compound  system  functional  remark  E_seg vs. substitutional solute in bulk NiSi2 (E_seg < 0: segregation favored) [eV]
S on the Si site at the Σ11 (113)[1-10] symmetric tilt grain boundary in fluorite NiSi2  substitutional at the most compressed Si site, one solute per 0.72 nm²  r²SCAN  not checked against measurements  -0.02